Simulation summary

crystal & space group & system & method & remark & result \\
\hline
Ta2Co & I4/mcm & +1.5% uniaxial strain along [110] & PET-OMAD-S (machine-learned potential) & - & energy relative to the unstrained structure 1.533 meV per atom; uniaxial stress (tension positive) 2.093 GPa \\
ScSeTe & P-1 & - & WC & - & calculated band gap Eg 0.27 eV \\
Sc4BiSe3 & I4/mmm & - & GGA-PBEsol & - & elastic stiffness constant C33 198.6 GPa; elastic stiffness constant C44 24.06 GPa; ν_VRH 0.282; vL (polycrystal) 4.740 km s⁻¹; polycrystalline transverse sound velocity 2.610 km s⁻¹; Debye temperature from elastic constants 311.8 K \\
MnGa2Al6 & P-62c & - & GGA-PBEsol & - & density of electronic states g(E) within roughly 0.4 eV on either side of the Fermi level 0.309 states/eV per atom; G_Hill 63.74 GPa; VRH Young's modulus 156.5 GPa; elastic stiffness constant C11 206.6 GPa; elastic stiffness constant C12 62.20 GPa; elastic stiffness constant C13 57.76 GPa \\
Hf6HgBi2 & P-62m & - & SevenNet-l3i5 (machine-learned potential) & doubtful: it relaxed to a cell whose proportions differ from the given one's by over 8% & formation energy -0.08 eV/atom \\
MnFeCo2Pd4 & Pmm2 & on the lattice of MnFeCo2Ni4 & r²SCAN & - & net magnetic moment μ 1.37 μB/atom \\
Hf2CS & P63/mmc & on the lattice of Hf2CSe & HSE & - & density of electronic states g(E) within roughly 0.2 eV on either side of the Fermi level 0.147 states/eV per atom \\
Rb2CsRuF6 & Fm-3m & - & TPSS & doubtful: it includes the strain energy of another functional's geometry & formation energy -2.29 eV/atom \\